Calculated properties

| crystal | space group | system | method | remark | result |
|---|---|---|---|---|---|
| BaAgZn2 | R3m | (11-20) surface, 6.7 Å film | r2SCAN meta-GGA | - | DOS within ~0.2 eV of EF 0.449 states/eV per atom |
| Mg4ZrNb3N8 | R-3m | W substituting for Nb, 1 in 6 | SG4 | - | DOS within ~0.4 eV of EF 0.296 states/eV per atom |
| CaTiO3 | R-3 | (10-11) surface, 13.1 Å film | r2SCAN meta-GGA | - | E_vac − E_VBM 5.27 eV |
| (10-10) Pd₆SnSb₂ surface | No. 189 | film thickness 12.9 Å | MS-PBEl | doubtful: it includes the strain energy of another functional's geometry | surface energy γ 1.05 J/m2 |
| VFe₂Pd₆ | No. 69 | - | r2SCAN meta-GGA | doubtful | DOS within ~0.2 eV of EF 0.678 states/eV per atom; degree of spin polarisation around EF -53.37 %; largest local magnetic moment (spin contribution) 3.325 Bohr magnetons |
| CrIr₃ | No. 194 | - | PBEsol+DMFT | - | largest local d moment surviving at long times in the paramagnet 0.528 Bohr magnetons; maximum short-time (τ = 0) d-shell moment 2.107 Bohr magnetons |
| CoI₃ | No. 12 | - | rVV10 | - | mean atomic volume 31.4 Å³/atom |
| Co₃PtAl₄ | No. 123 | - | r2SCAN meta-GGA | - | a-axis lattice constant 3.976 angstrom; lattice parameter c 6.114 angstrom |
| lanthanum disilicate | No. 12 | - | DFT (PBEsol) | - | calculated largest spacing between adjacent energy levels near the Fermi level 4.568 eV; calculated ε(lowest unoccupied) − ε(highest occupied) 4.568 eV |
| (11-20) Sr₂YSbO₆ surface | No. 148 | film thickness 11.7 Å | DFT (PBEsol) | - | E_vac − E_VBM 5.75 eV |
| (110) Fe₃Co₂Pt₄Ni surface | No. 25 | film thickness 8.6 Å | HSE12s | - | WF 4.68 eV |
| (311) L12 Pd₃Cu surface | - | film thickness 11.5 Å | SOGGA | doubtful | DOS within ~0.2 eV of EF 1.135 states/eV per atom |
| FeCo2Pt | I-4m2 | (100) surface, 3.6 Å film | BEEF-vdW | - | WF 4.86 eV |
| (001) MnNiGe surface | No. 62 | film thickness 7.0 Å | DFT (PBEsol) | - | magnetic moment 1.06 Bohr magnetons per atom |
| (110) Hf₂TiNi surface | No. 123 | film thickness 8.8 Å | SG4 | doubtful: it includes the strain energy of another functional's geometry | surface energy γ 1.94 J/m2 |
| BaRu₂BP | No. 107 | - | DFT (PBEsol) | - | a-axis lattice constant 4.012 angstrom; lattice parameter c 11.33 angstrom; mass density 6.945 g cm⁻³; average nearest-neighbor distance 2.401 angstrom; shortest interatomic distance 2.113 angstrom |